DFT results

| Crystal | Symmetry | System | Method | Remark | Specific surface energy [J/m^2] |
|---|---|---|---|---|---|
| Cs2VF4 | I4/mmm, No. 139 | (001) slab, 7.3 Å film | r2SCAN | not the ground state | 0.11 |
| Ta2CoSi2 | C2/m, No. 12 | (100) slab, 12.6 Å film | PBEsol | - | 2.81 |
| TaW4Mo5 | P4/mmm, No. 123 | (110) slab, 8.9 Å film | HSE06 | doubtful: it includes the strain energy of another functional's geometry | 3.45 |
| ordered Ta0.8Nb0.2C | I4/m, No. 87 | (001) slab, 8.9 Å film | r2SCAN | - | 1.63 |
| AlB2 | P6/mmm, No. 191 | (10-11) slab, 18.3 Å film | r2SCAN | - | 1.49 |
| VPd2Ag | P4/mmm, No. 123 | (110) slab, 5.9 Å film | r2SCAN | - | 1.67 |
| Ta4Mo | R-3m, No. 166 | (10-11) slab, 11.5 Å film | PBEsol | - | 3.12 |
| Mg2Tl | P-62m, No. 189 | (10-10) slab, 7.0 Å film | HSE06 | doubtful: it includes the strain energy of another functional's geometry | 0.60 |
| Au5Cu | P4/mmm, No. 123 | (110) slab, 8.1 Å film | PET-OMAD-S (machine-learned potential) | - | 1.28 |
| Tl2MnSiSe4 | I-42m | (100) surface, 4.0 Å film | r2SCAN | not the ground state | 0.25 |
| MgScZr2 | P4mm, No. 99 | (110) slab, 6.7 Å film | r2SCAN+SOC | doubtful: it includes the strain energy of another functional's geometry | 1.39 |
| Si3C | P-6m2, No. 187 | (11-20) slab, 6.8 Å film | PBEsol | - | 0.51 |
| BaSrSbI | R3m, No. 160 | (11-20) slab, 9.8 Å film | LDA | - | 0.67 |
| HfNi2As2 | P-3m1, No. 164 | (11-20) slab, 7.9 Å film | MACE-MPA-0 (machine-learned potential) | - | 1.20 |
| L10 VRh | - | (101) slab, 8.7 Å film | MACE-MPA-0 (machine-learned potential) | - | 1.92 |
| Bi2Ti2O7 | C2/m, No. 12 | (110) slab, 16.7 Å film | HSE06 | - | 0.40 |
| PuNiC2 | Amm2, No. 38 | (010) slab, 6.8 Å film | HSE06 | doubtful: it includes the strain energy of another functional's geometry | 1.91 |
| Cs2CuBrCl6 | I4/mmm, No. 139 | (100) slab, 15.0 Å film | PBEsol | - | 0.11 |
| Ba2Sr3Pd | Immm, No. 71 | (100) slab, 8.8 Å film | PBEsol | - | 0.49 |
| Y3AsS2 | Immm, No. 71 | (100) slab, 3.9 Å film | PBEsol | - | 1.23 |
| Ti8Al | I4/mmm, No. 139 | (001) slab, 5.9 Å film | EAM (force field) | - | 1.32 |
| Pt3Cu | P4/mmm, No. 123 | (110) slab, 5.8 Å film | PBEsol | - | 2.24 |
| GaBNP | P3m1, No. 156 | (11-20) slab, 4.8 Å film | r2SCAN | - | 1.20 |
| RhAu3Cu4 | C2/m | (100) surface, 8.0 Å film | PET-MAD-S 1.6 (machine-learned potential) | - | 1.56 |
| Cd5ZnS2Se4 | P31m | (10-10) surface, 18.9 Å film | r2SCAN | - | 0.38 |
| MgCu2In | P6_3/mmc, No. 194 | (10-10) slab, 11.3 Å film | r2SCAN | - | 1.40 |
| TiV2WN2 | Imm2 | (100) surface, 7.9 Å film | rev-vdW-DF2 | doubtful: it includes the strain energy of another functional's geometry | 2.39 |
| CaSnN2 | R-3m, No. 166 | (10-10) slab, 9.5 Å film | PET-OMAD-S (machine-learned potential) | - | 2.23 |
| Ba3Sr2Ca | Cmmm, No. 65 | (100) slab, 6.6 Å film | r2SCAN+SOC | doubtful: it includes the strain energy of another functional's geometry | 0.34 |
| YScCS | R3m | (11-20) surface, 8.9 Å film | PBEsol | - | 1.82 |
| Pt2ZnSi2 | C2/m, No. 12 | (110) slab, 16.5 Å film | LDA | doubtful: it includes the strain energy of another functional's geometry | 1.58 |
| BaPtAl2 | R3m, No. 160 | (11-20) slab, 8.7 Å film | r2SCAN | - | 0.86 |